{"compound": "Ga2Al2AsSb3", "space_group": "R3m", "method": "r2SCAN", "formation energy [eV atom⁻¹]": -0.28}